Calculated properties

We ran PBE+D3(BJ) on Hf₃ZrS₅Se₃ (space group No. 6) (+1.5% axial strain in the [100] direction) and found that its longest distance from Zr to its first shell of neighbours is 2.699 Å and its mean transverse strain is -0.265 %.
We ran DFT (PBEsol) on HfZr2TaMo2 (space group Imm2) and found that its longest distance from Zr to its first shell of neighbours is 3.217 Å.
We ran DFT (PBE) on RbLaZr₂O₆ (space group No. 38) and found that its longest distance from Zr to its first shell of neighbours is 2.159 Å.
When ZrTi₂N₃ (space group No. 71) (ε_biax = +1% in the (010) plane) is calculated with DFT (PBE), the longest distance from Zr to its first shell of neighbours is 2.259 Å and the strain normal to the (010) plane is -0.433 %.
When Pb5Hf4ZrO15 (space group Cmm2) (-1% biaxial strain in the (001) plane) is calculated with DFT (PBE), the longest distance from Zr to its first shell of neighbours is 2.314 Å and the strain normal to the (001) plane is 1.093 %.
When ZrMo3S8 (space group Pmm2) (-1.2% biaxial strain in the (010) plane) is calculated with PBE+D3(BJ), the longest distance from Zr to its first shell of neighbours is 2.542 Å and the strain normal to the (010) plane is 0.420 %.
When ordered Hf₁.₅Zr₁.₅N₂ (space group No. 8) (+2% axial strain in the [001] direction) is calculated with DFT (PBEsol), the longest distance from Zr to its first shell of neighbours is 2.318 Å and the mean transverse strain is -0.487 %.
When SrZrO₃ (space group No. 62) is calculated with DFT (PBEsol), the longest distance from Zr to its first shell of neighbours is 2.097 Å.
When Zr₂N₂O (space group No. 1) is calculated with DFT (PBE), the longest distance from Zr to its first shell of neighbours is 2.523 Å.
When Hf3ZrO8 (space group Pmm2) (+1.2% biaxial strain in the (100) plane) is calculated with DFT (PBE), the longest distance from Zr to its first shell of neighbours is 2.086 Å and the strain normal to the (100) plane is -0.941 %.
We ran DFT (PBEsol) on Nb₃ZrCN₃ (space group No. 6) (ε_biax = +2.4% in the (001) plane) and found that its longest distance from Zr to its first shell of neighbours is 2.311 Å and its strain normal to the (001) plane is -1.335 %.
When CuZr (space group No. 8) (ε_biax = -1% in the (001) plane) is calculated with DFT (r2SCAN), the longest distance from Zr to its first shell of neighbours is 3.329 Å and the strain normal to the (001) plane is 1.173 %.
We ran DFT (PBEsol) on ordered Zr₀.₅Ti₀.₅Cu (space group No. 38) and found that its longest distance from Zr to its first shell of neighbours is 3.174 Å.
We ran DFT (PBEsol) on ordered Zr₀.₅Ti₀.₅O₂ (space group No. 13) (ε_biax = -1% in the (010) plane) and found that its longest distance from Zr to its first shell of neighbours is 2.103 Å and its strain normal to the (010) plane is 1.203 %.
When ZrCoH₃ (space group No. 63) (ε_biax = +1.5% in the (001) plane) is calculated with DFT (PBE), the longest distance from Zr to its first shell of neighbours is 2.218 Å and the strain normal to the (001) plane is -1.363 %.
When PbZrO3 (space group Amm2) (+3% biaxial strain in the (001) plane) is calculated with DFT (PBEsol), the longest distance from Zr to its first shell of neighbours is 2.193 Å and the strain normal to the (001) plane is -2.721 %.
We ran DFT (PBE) on baddeleyite (ZrO₂) (ε_biax = +1.5% in the (001) plane) and found that its longest distance from Zr to its first shell of neighbours is 2.329 Å and its strain normal to the (001) plane is -1.323 %.
When ZrNbTi₂O₈ (space group No. 21) (ε_biax = +0.8% in the (010) plane) is calculated with DFT (PBE), the longest distance from Zr to its first shell of neighbours is 2.125 Å and the strain normal to the (010) plane is -1.136 %.
We ran PBE+D3(BJ) on ZrCl₄ (space group No. 13) (-1.2% axial strain in the [100] direction) and found that its longest distance from Zr to its first shell of neighbours is 2.680 Å and its mean transverse strain is 0.351 %.
We ran DFT (PBEsol) on Hf2ZrTiO8 (space group Cmmm) (-1.2% biaxial strain in the (010) plane) and found that its longest distance from Zr to its first shell of neighbours is 2.081 Å and its strain normal to the (010) plane is 0.520 %.
When KBiZr₂O₆ (space group No. 25) (+2.4% axial strain in the [010] direction) is calculated with DFT (PBE), the longest distance from Zr to its first shell of neighbours is 2.277 Å and the mean transverse strain is -0.734 %.
We ran DFT (PBEsol) on ZrSi₂O₆ (space group No. 21) (at 4 GPa) and found that its longest distance from Zr to its first shell of neighbours is 1.933 Å and its change in volume is -3.920 %.
When HfZrSn₂S₈ (space group No. 12) (+1% axial strain in the [010] direction) is calculated with DFT (r2SCAN), the longest distance from Zr to its first shell of neighbours is 2.616 Å and the mean transverse strain is -0.236 %.
We ran DFT (PBEsol) on ZrTi₂VSi₄ (space group No. 25) and found that its longest distance from Zr to its first shell of neighbours is 3.015 Å.